First-principles data

a free-standing (001) film of 6 cation layers cut from polar orthorhombic (Pca21) Hf0.5Zr0.5O2, polar axis c, Hf and Zr in alternate planes, with 1 H2O taken up on each face per 26 Å² cell, faces named by its polarization as cut by r²SCAN+rVV10 (remark: not checked against measurements) => energy of the parent bulk crystal relative to the bulk monoclinic (P21/c) phase 39.3 meV per cation
a free-standing (100) film of 3 cation layers cut from polar orthorhombic (Pca21) HfO2, polar axis c, bare by one-shot HSE06 on r²SCAN+rVV10 orbitals and geometries (remark: not checked against measurements) => energy of the parent bulk crystal relative to the bulk monoclinic (P21/c) phase 71.9 meV per cation
2-cation-layer free-standing (111) slab of cubic P$\bar{4}$3m ZrO$_{2}$, bare by HSE06 on r²SCAN+rVV10 geometries (remark: not checked against measurements) => energy of the parent bulk crystal relative to the bulk monoclinic (P21/c) phase 124.0 meV per cation